RPBE at r²SCAN's lattice predicts that a substitutional Cl impurity at the Te site next to a substitutional In impurity at the Cd site in cubic cadmium(II) telluride (charge state 0, C_3v symmetry) has a mean distance from Cl to 3 Cd neighbours (for the defect's Cl, 64-site cell, one k-point) of 2.786 Å.